First-principles data

DFT-r2SCAN gives hexagonal ScS [P63/mmc, No. 194] an elastic shear modulus of 59 GPa and a modulus of elasticity in tension of 149 GPa.